{"formula": "intermediate in the aqueous cleavage of the Si-H bond of Si(SiH3)3-H (a cluster model of silicon) by HF2⁻", "case": "2 further explicit waters, etchant at 1 mol/L, associative path; at this point: adduct", "xc": "ωB97M-V/SMD//B3LYP-D4", "Wiberg bond index (WBI) for the Si-H bond to the departing group": 0.90, "IAO charge on the central Si atom [e]": 0.35, "leaving-hydrogen IAO charge [e]": -0.15, "Wiberg bond index (WBI) for the new Si-F bond": 0.26}